Calculated properties

formula  case  method  remark  result
CH₃OH(a) → CH₃(a) + OH(a) on Ru(0001) precovered with 5.9 × 10¹⁴ CO/cm²  A = 1.02 nm²  rev-vdW-DF2  -  C-O bond length in the transition state (breaking bond) 2.09 Å; ν_imag of the transition state (magnitude, slab frozen) 499 cm-1; q_Bader(ads) at the TS -0.13 e; ZPE correction to the forward barrier -0.15 eV
bond scission in adsorbed CH₂CO yielding CH₂C* + O* on the Ni/Si termination of NiSi(010) (Miller indices for b < a < c)  -  rev-vdW-DF2  -  C-O bond length in the transition state (breaking bond) 1.86 Å; ν_imag of the transition state (magnitude, slab frozen) 310 cm-1; q_Bader(ads) at the TS -2.38 e; ZPE correction to the forward barrier -0.08 eV
the reaction CH3CCC(CH3)O* → CH3CCCCH3* + O* on Co/Si-terminated CoSi2(110)  -  rev-vdW-DF2  the saddle has no imaginary mode on a rigid slab  C-O bond length in the transition state (breaking bond) 1.54 Å; q_Bader(ads) at the TS -2.44 e; ZPE correction to the forward barrier -0.08 eV
the reaction CH3C(O)CHC(CH2)O* → CH3C(O)CHCCH2* + O* on Si-terminated IrSi(011) (axes b < a < c) precovered with 15.3 Si per nm²  1.57 nm² cell  rev-vdW-DF2  the barrier may be too high, as the path starts above the reactants' lowest state; the surface itself rearranges; the layer is metastable  C-O bond length in the transition state (breaking bond) 1.67 Å; ν_imag of the transition state (magnitude, slab frozen) 125 cm-1; q_Bader(ads) at the TS -2.89 e; ZPE correction to the forward barrier -0.05 eV
loss of one O atom from adsorbed HCHO to the Si/Ti-terminated Ti₅Si₃(0001) surface, leaving CH₂* and O*  -  rev-vdW-DF2  the program warned about an electronic state  C-O bond length in the transition state (breaking bond) 1.81 Å; ν_imag of the transition state (magnitude, slab frozen) 589 cm-1; q_Bader(ads) at the TS -1.56 e; ZPE correction to the forward barrier -0.09 eV
HCOOH* → HCO* + OH* on the Rh(211) surface with 1.7 (Cp) nm⁻² preadsorbed  A = 1.78 nm²  rev-vdW-DF2  the search may have missed a lower arrangement of the layer  C-O bond length in the transition state (breaking bond) 1.98 Å; ν_imag of the transition state (magnitude, slab frozen) 285 cm-1; q_Bader(ads) at the TS -0.65 e; ZPE correction to the forward barrier -0.06 eV